compound, case, method, EA [eV]
WTeSe, "2D sheet, +1.5% in-plane biaxial strain", DFT-PBEsol, 3.7
PbO (lead(II) oxide), "2D sheet, +0.5% in-plane biaxial strain", DFT-PBEsol, 2.2